Q: What does r2SCAN+rVV10 give for Ir_3 on Si(100)-(2×1) fully terminated by Cl at one Cl per dimer atom (lowest form found, including any reaction with the surface) (remark: this method missed its lab check; an atom lies within the surface; may include a change of the surface itself; the lowest form lies wholly beneath the top layer; it reacts with the surface, and a lower structure may well be missing)?
A: The island binding energy per atom with respect to well-separated adatoms (> 0 if bound) is 0.88 eV.